HfO2, PKA on the O sublattice, monoclinic baddeleyite structure, axes a < b < c, β = 99°, bonded to 3 Hf, 192-atom cell at 0 K, kicked along [1 -0.98 0.34], 17° from pointing at a bonded neighbour, on a line that passes 0.6 Å from the Hf atom 2.0 Å ahead, one trajectory after a recoil of 42.8 eV / r2SCAN molecular dynamics (remark: the pseudopotentials are a few % off in the closest collision) / PKA displacement magnitude Δr(t = 311.56 fs) 5.24 Å / PKA displacement magnitude Δr(t = 469.05 fs) 5.23 Å / PKA displacement magnitude Δr(t = 701.54 fs) 5.38 Å